| formula | symmetry | system | theory | volume per atom [Å³ per atom] |
|---|---|---|---|---|
| TaNbCr₃Co | P2/m | 1:1 superlattice | DFT-PBEsol | 13.1 |
| Bi₄TeSeS | R3m | 1:1 superlattice | r2SCAN+D3(BJ) | 31.2 |
| ordered ZnS₀.₅Te₀.₅ | I-42d | - | DFT-PBEsol | 23.2 |
| BaSrCaMg | P4mm | 1:1 superlattice | DFT-r2SCAN | 45.7 |